DFT results

formula & case & theory & bond length between Ti and the ligand O atom [Å] & shortest distance from Ti to a coordinated hydroxide oxygen [Å] & longest Ti–O(hydroxide) bond length [Å] & distance from Ti to the nearest coordinated water oxygen [Å] & d$_{max}$(Ti–OH2) [Å] \\
\hline
[Ti(H$_{3}$SiO$_{4}$)(OH)$_{3}$(H$_{2}$O)$_{2}$] in aqueous solution & distorted octahedral, singlet, ligand bound by 1 O, protonated at O ×3; ligand, in any protonation state: silicate & B3LYP-D4/C-PCM with no outer waters & 1.885 & 1.837 & 1.906 & 2.216 & 2.355 \\